Compound & Symmetry & System & Method & Remark & Result \\
\hline
ordered TaW0.5Mo0.5S4 & Imm2 & Br replacing S (site 4 of 4), site fraction 1/16 & HSEsol & - & density of states N(E) averaged over approximately EF ± 0.4 eV 0.298 states/eV per atom \\
Ta2Pd9Ga & P4/mmm & neutral Ta vacancy defect, supercell of 24 atoms & PBEsol & - & density of states N(E) averaged over approximately EF ± 0.4 eV 0.534 states/eV per atom \\
Ni2ZnAl2 & P4/mbm & Li substituting for Zn, 12.5% Li & HSE12s & - & density of states N(E) averaged over approximately EF ± 0.4 eV 0.186 states/eV per atom \\
Hf2Ta2C3 & R3m & neutral Hf interstitial, 28-atom cell & PBEsol & doubtful: the average over energy may be far from the value at the Fermi level itself, and can even change the other way & density of states N(E) averaged over approximately EF ± 0.4 eV 0.433 states/eV per atom \\
VZn2CdGa3 & C2/m & - & HSEsol & - & density of states N(E) averaged over approximately EF ± 0.4 eV 0.246 states/eV per atom; G_Hill 59.13 GPa; Young's modulus (Voigt–Reuss–Hill average) 149.0 GPa; isotropic Poisson ratio (VRH) 0.260; longitudinal sound speed in the polycrystalline material 4.989 km s⁻¹; speed of sound (shear waves, polycrystal) 2.841 km s⁻¹ \\
Ti3CrC4 & R-3m & - & r²SCAN & - & density of states N(E) averaged over approximately EF ± 0.4 eV 0.314 states/eV per atom; spin polarization P close to the Fermi level 50.63 %; max. atomic spin moment ms 1.839 μB \\
Ca2Pd4InSb3 & P-4m2 & neutral Ca-on-Pd antisite (site 2 of 3), 30-atom cell & r²SCAN+SOC & - & density of states N(E) averaged over approximately EF ± 0.4 eV 0.418 states/eV per atom \\
Co3NiAl4 & P4/mmm & - & PBEsol & - & density of states N(E) averaged over approximately EF ± 0.4 eV 0.518 states/eV per atom; max. atomic spin moment ms 0.000 μB; spin polarization P close to the Fermi level 2.22 % \\
ordered NbMoS3.5Se0.5 & Pm & Br replacing S (site 2 of 7), site fraction 1/14 & r²SCAN+D3(BJ) & - & density of states N(E) averaged over approximately EF ± 0.4 eV 0.416 states/eV per atom \\
Ag2CuSnTe4 & I-42m & neutral Sn on the Cu site, supercell of 32 atoms & HSE06 & - & density of states N(E) averaged over approximately EF ± 0.4 eV 0.204 states/eV per atom \\
ScCo6Ge4Si2 & P6/mmm & - & HSE06 & - & density of states N(E) averaged over approximately EF ± 0.4 eV 0.254 states/eV per atom \\
Zr4ZnInC2 & P-6m2 & Au replacing Zn, site fraction 1/4 & optPBE-vdW & - & density of states N(E) averaged over approximately EF ± 0.4 eV 0.575 states/eV per atom \\
Ti2Mo2S5Te3 & P3m1 & neutral Te vacancy (site 3 of 3), 36-atom cell & rVV10 & - & density of states N(E) averaged over approximately EF ± 0.4 eV 0.646 states/eV per atom \\
In3As2Sb & P-3m1 & - & PBEsol+D3(BJ) & - & density of states N(E) averaged over approximately EF ± 0.4 eV 0.490 states/eV per atom \\
Mo2Ir3Co3 & P-6m2 & - & HISS & doubtful: the cells may be in different spin or electronic states, so their differences needn't come from the stated change & density of states N(E) averaged over approximately EF ± 0.4 eV 0.321 states/eV per atom; spin polarization P close to the Fermi level 12.43 %; max. atomic spin moment ms 1.982 μB \\
MoRu2Si & P4/mmm & - & vdW-DF3-opt1 & - & density of states N(E) averaged over approximately EF ± 0.4 eV 0.620 states/eV per atom \\
YPtAs & P6_3/mmc & - & r²SCAN+rVV10 & - & density of states N(E) averaged over approximately EF ± 0.4 eV 0.236 states/eV per atom \\
La14AlSn & P4/mmm & - & rMS-RPBEl & - & density of states N(E) averaged over approximately EF ± 0.4 eV 1.319 states/eV per atom \\
HfWTi2O8 & P-4m2 & - & HSE06 & - & density of states N(E) averaged over approximately EF ± 0.4 eV 0.151 states/eV per atom \\
Y4SiSb2 & I-42d & - & PBEsol & - & density of states N(E) averaged over approximately EF ± 0.4 eV 0.779 states/eV per atom \\
In3Te4 & R-3m & B substituting for Te (3-fold site), 1 in 16 & r²SCAN+D3(BJ) & doubtful & density of states N(E) averaged over approximately EF ± 0.4 eV 0.211 states/eV per atom \\
RhPdZnGa & P4mm & neutral Rh on the Ga site, supercell of 32 atoms & r²SCAN+D3(BJ)-ATM & - & density of states N(E) averaged over approximately EF ± 0.4 eV 0.338 states/eV per atom \\
Ca2RhAu3Ga4 & P-4m2 & neutral Rh on the Au site (5-fold site), supercell of 30 atoms & r²SCAN & - & density of states N(E) averaged over approximately EF ± 0.4 eV 0.418 states/eV per atom \\
NbIrCu4 & F-43m & - & optB88-vdW & - & density of states N(E) averaged over approximately EF ± 0.4 eV 0.351 states/eV per atom \\
Pt3Ag & C2/m & neutral O in an interstitial position, supercell of 36 atoms & HSE12 & - & density of states N(E) averaged over approximately EF ± 0.4 eV 0.586 states/eV per atom \\
La2Zn3MnGe4 & P-4m2 & - & HISS & - & density of states N(E) averaged over approximately EF ± 0.4 eV 0.252 states/eV per atom; spin polarization P close to the Fermi level -42.73 %; max. atomic spin moment ms 4.326 μB \\
FePt4PdP & P4/mmm & - & r²SCAN & not the ground state & density of states N(E) averaged over approximately EF ± 0.4 eV 0.410 states/eV per atom; spin polarization P close to the Fermi level -43.70 %; max. atomic spin moment ms 3.623 μB \\
HfTaV2Ge2 & P4mm & Zr substituting for Hf, 1 in 4 & HISS & - & density of states N(E) averaged over approximately EF ± 0.4 eV 0.274 states/eV per atom \\
Cu7Si & Fm-3m & As replacing Si, site fraction 1/4 & r²SCAN+SOC & - & density of states N(E) averaged over approximately EF ± 0.4 eV 0.263 states/eV per atom \\
Sc3P & Pnma & - & HSE06 & - & density of states N(E) averaged over approximately EF ± 0.4 eV 0.533 states/eV per atom \\
MgIr2O6 & P42/mnm & neutral Ir vacancy, 36-atom cell & HSE06 & - & density of states N(E) averaged over approximately EF ± 0.4 eV 0.222 states/eV per atom \\
LaYCu2 & Fm-3m & - & r²SCAN+rVV10+SOC & - & density of states N(E) averaged over approximately EF ± 0.4 eV 0.754 states/eV per atom \\